Computed values

We ran G0W0@ωB97X-D3(BJ)//ωB97X-D3(BJ) on gaseous GaH2(NEtMe) (name: (ethylmethylamido)dihydridogallium) (remark: not checked against measurements) and found that its negative of the energy of occupied level 14 relative to vacuum, counted from the highest, degenerate levels grouped is 25.8 eV and its negative of the energy of occupied level 15 relative to vacuum, counted from the highest, degenerate levels grouped is 27.5 eV.

When gaseous MgH(NEtMe) (name: (ethylmethylamido)hydridomagnesium) is calculated with G0W0@ωB97X-D3(BJ)//ωB97X-D3(BJ) (remark: not checked against measurements), the negative of the energy of occupied level 14 relative to vacuum, counted from the highest, degenerate levels grouped is 26.8 eV.

We ran G0W0@ωB97X-D3(BJ)//ωB97X-D3(BJ) on gaseous Zn(allyl)2 (name: bis(allyl)zinc) (remark: not checked against measurements) and found that its negative of the energy of occupied level 14 relative to vacuum, counted from the highest, degenerate levels grouped is 16.8 eV, its negative of the energy of occupied level 15 relative to vacuum, counted from the highest, degenerate levels grouped is 18.3 eV, its negative of the energy of occupied level 16 relative to vacuum, counted from the highest, degenerate levels grouped is 21.4 eV, its negative of the energy of occupied level 17 relative to vacuum, counted from the highest, degenerate levels grouped is 21.6 eV and its negative of the energy of occupied level 18 relative to vacuum, counted from the highest, degenerate levels grouped is 24.6 eV.

We ran G0W0@ωB97X-D3(BJ)//ωB97X-D3(BJ) on gaseous Sn(OH)(iPr-amd) (name: (N,N'-diisopropylacetamidinato)(hydroxo)tin) (remark: not checked against measurements) and found that its negative of the energy of occupied level 14 relative to vacuum, counted from the highest, degenerate levels grouped is 15.4 eV, its negative of the energy of occupied level 15 relative to vacuum, counted from the highest, degenerate levels grouped is 16.5 eV, its negative of the energy of occupied level 16 relative to vacuum, counted from the highest, degenerate levels grouped is 16.9 eV, its negative of the energy of occupied level 17 relative to vacuum, counted from the highest, degenerate levels grouped is 17.7 eV, its negative of the energy of occupied level 18 relative to vacuum, counted from the highest, degenerate levels grouped is 19.0 eV and its negative of the energy of occupied level 19 relative to vacuum, counted from the highest, degenerate levels grouped is 20.3 eV.

When gaseous SnCl4(SMe2) (name: tetrachloro(dimethyl sulfide)tin) is calculated with G0W0@ωB97X-D3(BJ)//ωB97X-D3(BJ) (remark: not checked against measurements), the negative of the energy of occupied level 14 relative to vacuum, counted from the highest, degenerate levels grouped is 20.9 eV, the negative of the energy of occupied level 15 relative to vacuum, counted from the highest, degenerate levels grouped is 23.9 eV, the negative of the energy of occupied level 16 relative to vacuum, counted from the highest, degenerate levels grouped is 24.2 eV, the negative of the energy of occupied level 17 relative to vacuum, counted from the highest, degenerate levels grouped is 24.8 eV, the negative of the energy of occupied level 18 relative to vacuum, counted from the highest, degenerate levels grouped is 25.4 eV and the negative of the energy of occupied level 19 relative to vacuum, counted from the highest, degenerate levels grouped is 26.5 eV.